First-principles data

According to r2SCAN on HSE06 geometries, In incorporated on the Hf sublattice neighboring S incorporated on the O sublattice in monoclinic hafnium(IV) oxide (charge 0, spin 1/2, on the O site with 3 Hf at a mean 2.08 Å, about C1 symmetry) (remark: this charge is never the stable one) has a net spin on all the Hf atoms of 0.02 electrons, a net spin on all the In atoms of 0.01 electrons, a net spin on all the O atoms of 0.51 electrons and a net spin on all the S atoms of 0.46 electrons.
According to binary-encounter-Bethe (BEB) theory on Hartree-Fock orbitals with an ωB97M-V threshold, gaseous CrCp(OH) (name: (cyclopentadienyl)(hydroxo)chromium) (remark: not checked against measurements) has an electron-impact ionization rate coefficient (Maxwellian electrons, kT = 2 eV) of 6.9e-16 m³/s, an electron-impact ionization rate coefficient (Maxwellian electrons, kT = 3 eV) of 4.2e-15 m³/s, an electron-impact ionization rate coefficient (Maxwellian electrons, kT = 5 eV) of 2.3e-14 m³/s and an electron-impact ionization rate coefficient (Maxwellian electrons, kT = 10 eV) of 1.1e-13 m³/s.
At the harmonic transition-state theory on RPBE//rev-vdW-DF2 level, the dissociation of adsorbed SiHI3 into adsorbed SiHI2 and I on Mo/Si-terminated tetragonal MoSi2(110) (remark: it probably has a faster way to split; further bonds break past the saddle) shows a log10 of the forward rate constant in s⁻¹ (200 °C) of 9.5, a log10 of the forward rate constant in s⁻¹ (300 °C) of 10.0, a log10 of the forward rate constant in s⁻¹ (400 °C) of 10.4, a log10 of the backward rate constant in s⁻¹ (300 °C, per site at unit coverages) of 4.1 and a log10 of the reaction probability per collision from the gas (300 °C) of 0.0.
According to RPBE on r2SCAN+rVV10 geometries, a short-circuited capacitor of tetragonal P4mm KNbO3(001) with VN(001) electrodes (17 cation planes thick, ending in KO, rock-salt VN strained to fit the film, started as one domain, polarity named as it started) (remark: the same calculation in HSE06 missed its lab check; the film split into two opposed domains, so its polarization and field are only means; carriers spilled into the film in r2SCAN+rVV10, so barriers and fields reflect a pinned band edge, not the interface; rough, as the potential in the film isn't linear) has an electron barrier (interface that the polarization points away from) of -0.53 eV, an electron barrier (interface that the polarization points toward) of -0.56 eV, a hole barrier (interface that the polarization points away from) of 2.13 eV and a hole barrier (interface that the polarization points toward) of 2.15 eV.
At the rev-vdW-DF2 level, CH3CH(CH3)CH3(ads) → CH3CH(CH2)CH3(ads) + H(ads) on Al/Cu-terminated η2-CuAl(001) in the b < c < a axis setting shows a C-H distance in the transition state (breaking bond) of 1.59 Å, a magnitude of the transition state's imaginary frequency (rigid slab) of 1220 cm-1, a net Bader charge on the adsorbate in the transition state of -0.59 e and a zero-point correction to the forward barrier of -0.17 eV.
At the DD-PBE0 on HSE06 geometries level, Si incorporated on the Al sublattice neighboring Si incorporated on the Al sublattice in α-aluminum(III) oxide (No. 167) (charge -1, spin 1/2, about C3 symmetry, nucleus: O with 1 Si at 1.79 Å and 3 Al at 1.85 to 2.03 Å, 1.79 Å from the atom with the most spin, mean of 3 alike) (remark: this charge is never the stable one) shows an isotropic ¹⁷O hyperfine coupling a of -70.1 MHz, an axial ¹⁷O hyperfine coupling b (A∥ = a + 2b) of -11.4 MHz, a quadrupole coupling eQVzz/h of ¹⁷O of 1.92 MHz and a net spin on the atom (in its Voronoi cell) of 0.071 electrons.
At the PBEsol on rescaled r2SCAN geometries level, a free-standing 0.45 nm diameter [110] nanowire of ScAl (Pm-3m) (4 atoms per repeat, as Al2Sc2, 300 K, current along the wire) (remark: not checked against measurements; functionals differ widely on its moments; gapped, so only thermal carriers conduct and the value is very unsure) shows a ballistic conductance of 0.0451 G₀, a ballistic conductance per cross-sectional area of 0.0221 ×10¹⁵ S/m², a ratio to the bulk's ballistic conductance per area of 0.0578 and a ratio to the bulk's conductivity (at the same constant relaxation time) of 0.0140.
According to rev-vdW-DF2, an ordered monolayer of the alcohol C18H38O (R-OH → RO* + H*, R = octadecyl, H* on a surface anion) on bare Ga2O3(010) in its β phase (4.37 molecules per nm², 3 per cell) (remark: not checked against measurements; the uncoated surface has a lower, rebuilt form) has a reaction energy per molecule (from the uncoated surface and the gas, negative if favourable) of -3.18 eV and a reaction energy per area (from the uncoated surface and the gas, negative if favourable) of -13.9 eV/nm².
At the RPBE-D3//r2SCAN+rVV10 level, SiMe3Cl adsorbed on α-quartz SiO2(10-10) with 7.6 vicinal silanols per nm² (coverage 0.76 per nm², intact) (remark: the same calculation in r2SCAN+rVV10 missed its lab check) shows an adsorption energy (negative if bound) of -0.39 eV.
According to RPBE//r2SCAN+rVV10, the reaction AsH3(g) → AsH2* + H* (dissociative adsorption) at the two atoms of one dimer (bare As and bare As) on clean AlAs(001)-c(4×4)β (the dimer is the middle one of its block, 1.28 nm² cell) (remark: not checked against measurements) has an adsorption energy before reaction (negative if bound) of 0.16 eV.
At the HSE06 level, In incorporated on the Sn sublattice neighboring Nb incorporated on the Sn sublattice in rutile tin(IV) oxide (charge +1, spin 1/2, about Cs symmetry, nucleus: Sn with 6 O at 2.06 to 2.08 Å, 3.7 Å from the atom with the most spin) (remark: the isotropic part lacks core polarization) shows an isotropic ¹¹⁹Sn hyperfine coupling a of 12.0 MHz and an axial ¹¹⁹Sn hyperfine coupling b (A∥ = a + 2b) of -0.45 MHz.
At the RPBE on r2SCAN geometries level, Cr incorporated on the Al sublattice in tetragonal TiAlN2 (titanium aluminum nitride) (No. 141) (an ordered alloy) shows a magnetic moment of Cr of 1.67 μB.
At the r²SCAN level, an O atom (bonded to 3 In and 1 Zn; to 2 In and 2 Zn without the defect; 3.03 Å from the defect) at an O vacancy with one H 4.2 Å away (charge -1; as H on metal; the missing O was bonded to 2 In and 1 Zn; the metals nearest to the vacant site are In at 1.6 Å, In at 1.8 Å, Zn at 2.2 Å, Zn at 2.6 Å and In at 3.4 Å) in low-density amorphous InGaZnO4 (5.24 g/cm³) (remark: such values missed their lab check; a learned potential made the glass; metals trap two of the electrons, and in HSE06 such forms are almost never as stable as charge +1) shows a quadrupole coupling C_Q of ¹⁷O of 2.18 MHz and a field-gradient asymmetry η of 0.70.
At the HSE06 on r2SCAN geometries level, an In atom (neighbours O at 2.09, 2.14, 2.20, 2.26, 2.31 and 2.33 Å; H at 2.17 Å; nearest metal Ga at 2.92 Å; 2.17 Å from the defect) at an O vacancy with one H 3.3 Å away (charge 0; as H on metal; the missing O was bonded to 3 Ga; the metals nearest to the vacant site are Ga at 1.4 Å, Ga at 1.8 Å, Ga at 2.2 Å, Ga at 3.2 Å and Ga at 3.6 Å) in amorphous InGaO_x (In/Ga = 1/5) (remark: a learned potential made the glass; this form is never the stable one in HSE06) shows a net s spin on the atom (in its PAW sphere) of 0.003 electrons, a net p spin on the atom (in its PAW sphere) of 0.002 electrons and a net d spin on the atom (in its PAW sphere) of 0.001 electrons.
According to harmonic transition-state theory on RPBE//rev-vdW-DF2, the reaction Mo(N(CH3)2)4* → Mo(N(CH3)2)3* + N(CH3)2* on Mo(321) precovered with 10.8 O per nm² (1.67 nm² cell) (remark: the barrier may be far too high, as the path may not begin at the reactant's lowest pose; the layer rearranges into a higher form than its reference, and a lower one may exist; may be too fast, as any rise to the separated fragments isn't counted) has a log10 of the reaction probability per collision from the gas (300 °C, if the layer doesn't block it) of -18.3.
At the rev-vdW-DF2 level, an ordered monolayer of the carboxylic acid C13H10O2 (R-COOH → RCOO* + H*, R = biphenyl-4-yl, H* on a surface anion) on rutile TiO2, clean (110) surface (3.49 molecules per nm², 2 per cell) (remark: this kind of calculation missed its lab check; sensitive to the slab's thickness; such changes were mostly too negative) shows a change in work function on coating (the step in the vacuum level, with no band bending) of -1.73 eV.